Q: What does r2SCAN on r2SCAN+rVV10 geometries give for a Zr atom (in Cl2H2NZr; bonded to N and 2 Cl, and to 4 N of the surface) of the adsorbed product of the step N-ZrCl3* + NH3 → N-ZrCl2(NH2)* + HCl (earlier: ZrCl4 binds at N-H and loses Cl as HCl) on β-Si3N4(0001) with 6.0 NH2 and 6.0 NH per nm² (coverage 0.67 per nm²) (remark: the product may have lower forms)?
A: The Zr Bader charge (ground state) is 2.46 e, the q_Bader(Zr) with the core hole (hole charge included) is 2.39 e and the Bader electron gain ΔN of the adsorbate in response to core ionization (overestimates the transferred charge) is 0.58.

Task: estimate the DFT (r2SCAN) result for a Zr atom (bonded to 6 O at 2.06 to 2.38 Å; 2.1 Å from the defect's centre; 2.8 Å into the orthorhombic Hf0.5Zr0.5O2 from the electrode's outer plane that the polarization points away from) at an O vacancy (3.8 Å into the orthorhombic Hf0.5Zr0.5O2 from the electrode's outer plane that the polarization points away from) in a stack of TiN(111)/orthorhombic Hf0.5Zr0.5O2/TiN(111) stack with 5.6 additional O atoms per nm² (remark: one small model of the interface; the oxide has a head-to-head domain wall).
Answer: Zr Bader charge (ground state) 2.35 e and number of extra electrons on the core-ionised atom in bands within approximately 1 eV of the Fermi level 0.83

Q: What does DFT (r2SCAN) give for the vacancy-vacancy pair (V_{O}–V_{Zr}) in HfZrO4 (Pc) (polar orthorhombic phase, alternating Hf/Zr (001) layers, charge state -2, O site coordinated by 2 Zr (2.04–2.16 Å) and 1 Hf (2.13 Å))?
A: The Bader partial charge q on one zirconium atom lying 3.1 Å from the defect center is 2.62 e, the average Bader charge of 2 O atoms 3.1 Å from the defect center is -1.31 e, the Bader partial charge q on one oxygen atom lying 3.2 Å from the defect center is -1.37 e, the Bader partial charge q on one oxygen atom lying 3.3 Å from the defect center is -1.35 e, the O QTAIM charge (single atom, 3.4 Å from the defect centre, lower-valued of 2 site types there) is -1.34 e and the O QTAIM charge (single atom, 3.4 Å from the defect centre, higher-valued of 2 site types there) is -1.27 e.

Q: What does DFT (r2SCAN) give for interstitial C in monoclinic ZrO2 (P21/c) (charge +4, atom: Zr with 7 O at 2.00 to 2.54 Å and 1 C at 2.76 Å, 2.8 Å from the defect)?
A: The net Bader charge on Zr in the ground state is 2.64 e and the Zr Bader charge variation ΔQ with respect to the perfect lattice is -0.02 e.

Task: estimate the r2SCAN+rVV10 result for single Zr atom on freestanding h-BN monolayer with a 21.8° tilt grain boundary of pentagon-heptagon (5-7) pairs containing B-B bonds (adsorbed state for incidence from below).
Answer: q_Bader(Zr) 0.83 e, Hirshfeld moment on Zr 1.73 μB, net spin magnetization 2 μB, closest Zr–B distance 2.33 angstrom and closest Zr–N distance 2.42 angstrom

Task: estimate the r2SCAN (VASP) result for Zr on Ga's site at the coherent twin boundary on (111) in GaP (F-43m) (rotational twin, defect charge q = +1).
Answer: Bader charge of Zr at the site nearest the fault plane 1.8 e, distance from Zr on the site closest to the fault plane to its nearest P neighbor 2.501 angstrom, distance of the Zr atom from its nominal position when occupying the site nearest the fault plane 0.02 angstrom, QTAIM charge of Zr at a site remote from the fault 1.8 e, minimum Zr–P distance far from the fault plane 2.510 angstrom and off-center displacement of Zr far from the fault 0.01 angstrom

Task: estimate the DFT (r2SCAN) result for an O monovacancy (V_{O}) in zircon-type ZrSiO4 (charge 0, atom: Zr with 7 O at 2.11 to 2.28 Å, 2.3 Å from the defect) (remark: the vacancy's electrons may be shared out unevenly).
Answer: net Bader charge on Zr in the ground state 2.66 e and Zr Bader charge variation ΔQ with respect to the perfect lattice -0.09 e

Q: What does r2SCAN on r2SCAN+rVV10 geometries give for a Zr atom (bonded to 4 Cl, and to Co and 2 Si of the surface) of intact adsorbed ZrCl4 on pristine CoSi2(111) terminated by a complete Si–Co–Si triple layer (surface concentration Γ = 0.91 nm⁻²) (remark: at best metastable, as a reacted form is lower)?
A: The Zr Bader charge (ground state) is 2.13 e, the q_Bader(Zr) with the core hole (hole charge included) is 1.79 e and the Bader electron gain ΔN of the adsorbate in response to core ionization (overestimates the transferred charge) is 1.12.

Task: estimate the DFT (r2SCAN) result for interstitial Zr in amorphous Ta2N (starting positions at the largest voids, after relaxation, mean over sites) (remark: a learned potential made the glass).
Answer: q_Bader(Zr) at the energy minimum 1.48 e, Bader volume of Zr at its equilibrium site 13.1 Å³, on-site magnetic moment of zirconium in its relaxed configuration 0.0 μB and minimum interatomic distance to Zr at its resting site 2.22 angstrom

Task: estimate the r2SCAN+rVV10 result for Zr single atom + 2 V_S2 (adjacent columns) in free-standing 1H-MoS2 monolayer (at its adsorption site).
Answer: q_Bader(Zr) 1.35 e, Hirshfeld moment on Zr 0.00 μB, net spin magnetization 0 μB, closest Zr–S distance 2.63 angstrom and closest Zr–Mo distance 2.65 angstrom

Task: estimate the DFT (r2SCAN) result for Zr on Ru's site at the antiphase boundary on (112) in RuAl (Pm-3m) (with a shift of 1/2[11-1], after sliding sideways from the ideal structure).
Answer: Bader charge of Zr at the site nearest the fault plane 1.33 e, shortest interatomic distance from Zr at the site adjacent to the fault plane (closest site) 2.562 angstrom, QTAIM charge of Zr at a site remote from the fault 1.28 e, shortest bond length of Zr in the bulk-like region away from the fault 2.759 angstrom and relaxation volume far from the fault 10.7 Å³

Task: estimate the DFT (r2SCAN) result for a Zr atom (bonded to 7 O at 2.08 to 2.25 Å and 1 H at 2.38 Å; bonded to the added H; 2.7 Å into the orthorhombic Hf0.5Zr0.5O2 from the electrode's outer plane that the polarization points towards) at interstitial H (0.4 Å outside the electrode's outer plane that the polarization points towards) in a stack of slab of orthorhombic Hf0.5Zr0.5O2 between the (001) faces of two tungsten electrodes, with a further 6.0 O atoms per square nanometre (remark: one small model of the interface; the stack has a lower, rebuilt form).
Answer: Zr Bader charge (ground state) 2.65 e and number of extra electrons on the core-ionised atom in bands within approximately 1 eV of the Fermi level 0.69